With r²SCAN+rVV10, we obtain for the reaction SiH3CH3(g) → SiH3* + CH3* (dissociative adsorption) at the two atoms of one dimer (bare Si and bare Si) on (001)-oriented Si with an otherwise Cl-saturated 2×1 surface reconstruction (2.36 nm² supercell) a length of the new Si-Si bond in the product of 2.35 Å and a length of the new C-Si bond in the product of 1.88 Å.